First-principles data

Within TPSS, W3PtSi5 (Imm2) is found to have a density of states within about 0.2 eV of the Fermi level of 0.504 states/eV per atom. Within DFT-LDA, PbSnSb2 (P-6m2) is found to have a density of states within about 0.2 eV of the Fermi level of 0.259 states/eV per atom and a mean Fermi velocity of 6.779 10⁵ m/s. monoclinic GaTaS2Se2 (P2/m, #10) was studied in DFT (PBEsol), where its density of states within about 0.2 eV of the Fermi level equals 0.212 states/eV per atom. YCd2Ge2 (P-3m1) (on the lattice of YAl2Ge2) was studied in DFT (r2SCAN), where its density of states within about 0.2 eV of the Fermi level equals 0.302 states/eV per atom. cubic Cs2AgMnF6 (Fm-3m, #225) was studied in DFT-LDA, where its density of states within about 0.2 eV of the Fermi level equals 0.228 states/eV per atom, its spin polarisation near the Fermi level equals 100 % and its largest spin moment on one atom equals 3.916 μB. A 2D slab of Re2S3Se was studied in DFT (PBEsol) (remark: doubtful: the cells may differ in a second way, such as a distortion that only some of them made, so their differences needn't come from the stated change), where its density of states within about 0.2 eV of the Fermi level equals 0.224 states/eV per atom. tetragonal Ag2MnSnS4 (I-42m, #121) (+2% biaxial strain in the (001) plane) was studied in revTPSS (remark: doubtful), where its density of states within about 0.2 eV of the Fermi level equals 0.035 states/eV per atom and its spin polarisation near the Fermi level equals 20.19 %. hexagonal LaPt5 (P6/mmm, #191) (+1.6% uniaxial strain along [1-100]) was studied in DFT (PBEsol) (remark: doubtful), where its density of states within about 0.2 eV of the Fermi level equals 0.731 states/eV per atom. Within DFT (PBE), rhombohedral AuSbTe2 (R3m, #160) is found to have a density of states within about 0.2 eV of the Fermi level of 0.598 states/eV per atom and a mean Fermi velocity of 8.055 10⁵ m/s. Within DFT (PBEsol), Li2Cd2NP (R3m) (+3% shear strain between [0001] and [11-20]) is found to have a density of states within about 0.2 eV of the Fermi level of 0.056 states/eV per atom, an energy relative to the unstrained cell of 1.846 meV/atom and a shear stress of 1.278 GPa. rhombohedral Co3Ge2Se2 (R-3m, #166) (-1.2% uniaxial strain along [0001]) was studied in DFT (PBEsol), where its density of states within about 0.2 eV of the Fermi level equals 0.659 states/eV per atom, its energy relative to the unstrained cell equals 1.208 meV/atom and its uniaxial stress, positive in tension equals -2.315 GPa. Within DFT-LDA, trigonal HfTeSe (P3m1, #156) is found to have a density of states within about 0.2 eV of the Fermi level of 0.250 states/eV per atom and a mean Fermi velocity of 4.691 10⁵ m/s. Within SCC-DFTB (tight binding), rhombohedral silver (Ag) (R-3m, #166) is found to have a density of states within about 0.2 eV of the Fermi level of 0.349 states/eV per atom and a mean Fermi velocity of 10.95 10⁵ m/s. Within PBE+D3(BJ), hexagonal tin disulfide (SnS2) (P63/mmc, #194) (remark: doubtful) is found to have a density of states within about 0.2 eV of the Fermi level of 0.197 states/eV per atom. rhombohedral CuZnSn2O6 (R3, #146) was studied in DFT (PBE), where its density of states within about 0.2 eV of the Fermi level equals 0.446 states/eV per atom, its spin polarisation near the Fermi level equals -99.60 % and its largest spin moment on one atom equals 0.610 μB. trigonal SnGe3 (P3m1, #156) was studied in SCAN, where its density of states within about 0.2 eV of the Fermi level equals 0.069 states/eV per atom. Within DFT (PBE), hexagonal LiPbSi (P63/mmc, #194) (remark: doubtful) is found to have a density of states within about 0.2 eV of the Fermi level of 0.379 states/eV per atom. Within DFT-LDA, Li3Cd (Fm-3m) (remark: doubtful: the k-mesh, or the interpolation on it, may be too coarse) is found to have a density of states within about 0.2 eV of the Fermi level of 0.445 states/eV per atom and a mean Fermi velocity of 7.779 10⁵ m/s. Within DFT-LDA, hexagonal close-packed ruthenium (+1% biaxial strain in the (0001) plane) is found to have a density of states within about 0.2 eV of the Fermi level of 0.804 states/eV per atom, a mean Fermi velocity of 6.507 10⁵ m/s, an energy relative to the unstrained cell of 6.155 meV/atom and a mean in-plane stress, positive in tension of 7.228 GPa. tetragonal Lu6ZnInC2 (P4/mmm, #123) was studied in PBEsol+D3, where its density of states within about 0.2 eV of the Fermi level equals 0.701 states/eV per atom. Within DFT-LDA, Mn3Co3Pt2 (P4mm) (-2.4% uniaxial strain along [110]) (remark: not the ground state) is found to have a density of states within about 0.2 eV of the Fermi level of 1.323 states/eV per atom, a spin polarisation near the Fermi level of -19.82 % and a largest spin moment on one atom of 3.314 μB. tetragonal Pb2TiMnO6 (P4/mmm, #123) was studied in TPSS, where its density of states within about 0.2 eV of the Fermi level equals 0.134 states/eV per atom, its spin polarisation near the Fermi level equals 81.07 % and its largest spin moment on one atom equals 2.724 μB. Within DFT-LDA, cubic VGe3 (Pm-3n, #223) (+2.4% uniaxial strain along [111], other dimensions held) is found to have a density of states within about 0.2 eV of the Fermi level of 0.595 states/eV per atom, a spin polarisation near the Fermi level of -29.12 % and a largest spin moment on one atom of 1.797 μB. Within vdW-DF-C09, TiWO5 (Amm2) (-2.4% biaxial strain in the (001) plane) (remark: doubtful) is found to have a density of states within about 0.2 eV of the Fermi level of 0.100 states/eV per atom.